First-principles data

Task: estimate the r2SCAN+U result for Ca₂Fe₅Mn₃O₂₄Sr₆ (P2, #3).
Answer: magnetic moment 0.57 μB/atom